{"compound": "Na2RuBr6", "space_group": "Fm-3m, No. 225", "method": "OFR2", "density of states N(E) averaged over approximately EF ± 0.2 eV [states/eV per atom]": 0.513, "spin polarization around the Fermi energy [%]": -99.69, "largest on-site spin moment [μB]": 1.364}
{"compound": "Cu2IrZn", "space_group": "P4/mmm, No. 123", "method": "AM05", "density of states N(E) averaged over approximately EF ± 0.2 eV [states/eV per atom]": 0.502, "average Fermi velocity [10⁵ m/s]": 4.885}
{"compound": "MgHfPtZn", "space_group": "F-43m", "method": "DFT (LDA)", "density of states N(E) averaged over approximately EF ± 0.2 eV [states/eV per atom]": 0.440, "average Fermi velocity [10⁵ m/s]": 4.220, "Voigt–Reuss–Hill shear modulus [GPa]": 51.91, "E_Hill [GPa]": 139.3, "elastic stiffness constant C11 [GPa]": 180.0, "elastic stiffness constant C12 [GPa]": 129.6}
{"compound": "MgTaAu2", "space_group": "I4/mmm, No. 139", "method": "HISS", "density of states N(E) averaged over approximately EF ± 0.2 eV [states/eV per atom]": 0.355, "average Fermi velocity [10⁵ m/s]": 6.329}
{"compound": "CaMg3La2", "space_group": "P4/mmm", "system": "on the lattice of SrMg3La2", "method": "r²SCAN+SOC", "density of states N(E) averaged over approximately EF ± 0.2 eV [states/eV per atom]": 0.872}
{"compound": "TaNb4Mo", "space_group": "Cmmm, No. 65", "system": "-1% uniaxial strain along [100]", "method": "r²SCAN+SOC", "density of states N(E) averaged over approximately EF ± 0.2 eV [states/eV per atom]": 1.172}
{"compound": "InAl3N2P2", "space_group": "Cm, No. 8", "system": "on the lattice of InAl3N2As2", "method": "optB88-vdW", "density of states N(E) averaged over approximately EF ± 0.2 eV [states/eV per atom]": 0.061}
{"compound": "Ta7Pt", "space_group": "I4/mmm, No. 139", "method": "DFT (LDA)", "density of states N(E) averaged over approximately EF ± 0.2 eV [states/eV per atom]": 0.705}